Calculated properties

crystal  symmetry  case  theory  lowest ω_opt(Γ) (< 0 if imaginary) [1/cm]
In2GeS  R-3m  on the lattice of In2SiS  HSE03  87.98